- NiB2SiO6 (R-3), Bi substituting for Ni, 1 in 7: r2SCAN meta-GGA net magnetic moment of the simulation cell (spin only) 11 μ_B, largest single-site spin moment (m_max) 1.623 μ_B
- SrGa3Al4 (P4/mmm), Si substituting for Al, 1 in 16: MACE-MPA-0 (machine-learned potential) ΔE_sub 0.53 eV
- Ge1 O1 Zr3 (Cmcm, #63), (100) slab, 5.3 Å film: DFT-LDA (remark: doubtful: it includes the strain energy of another functional's geometry) surface formation energy 2.04 J/m2
- Mg1 Se4 V2 (C2/m, #12), (010) slab, 8.5 Å film: DFT-LDA workfunction 4.95 eV
- In7GaSe5S3 (P3m1): r2SCAN+D3(BJ) lattice constant a 3.927 angstrom, unit cell dimension c 33.28 angstrom
- Ba1 Hf1 O6 Sc2 (Pmc2_1, #26): HSE06 hybrid DFT E_f -3.43 eV/atom
- Be2Re (P63/mmc): PBEsol+SOC electronic DOS in a window of about ±0.4 eV centered on the Fermi energy 0.309 states/eV per atom
- Au1 Ba2 Mg1 (P4/mmm, #123), (110) slab, 11.4 Å film: rev-vdW-DF2 electronic DOS in a window of about ±0.2 eV centered on the Fermi energy 1.024 states/eV per atom
- C4 Cr1 Ta4 V1 (R-3m, #166): TM electronic DOS in a window of about ±0.4 eV centered on the Fermi energy 0.465 states/eV per atom, spin polarization ratio near the Fermi energy 26.87 %, largest single-site spin moment (m_max) 1.920 μ_B
- Ag1 Al2 Li1 Se8 Sn2 (Imm2, #44): HSE06 hybrid DFT (remark: doubtful: it includes the strain energy of another functional's geometry) formation energy referenced to the Imma phases of AgAlSnSe4 and LiAlSnSe4 -0.262 meV/atom
- As1 Bi1 Mn1 O5 (P-1, #2), nickel dopant on a manganese site, 1 in 4: HISS theoretical largest energy gap near the Fermi level 4.710 eV, theoretical HOMO-LUMO gap 4.710 eV, net magnetic moment of the simulation cell (spin only) 3 μ_B, largest single-site spin moment (m_max) 4.432 μ_B
- Sc4GaGeC2 (P-6m2): DFT (PBEsol) compression modulus 100 GPa
- Pd5Se8 (I-4m2), neutral Pd vacancy (6-fold site), 26-atom cell: N12 electronic DOS in a window of about ±0.4 eV centered on the Fermi energy 0.527 states/eV per atom
- Ga4 Ir1 La2 Pt3 (P-4m2, #115), neutral interstitial gallium, 30-atom cell: r2SCAN meta-GGA maximum atomic displacement in the host lattice 2.288 angstrom
- Pd1 Pt2 Te6 (P-31m, #162), (10-10) slab, 12.1 Å film: TM (remark: doubtful: it includes the strain energy of another functional's geometry) surface formation energy 0.90 J/m2
- In1 La1 Zn2, (001)-oriented slab, about 8 Å thick (on the ordered crystal's own axes), with Cd for the outermost In: r2SCAN meta-GGA workfunction 3.59 eV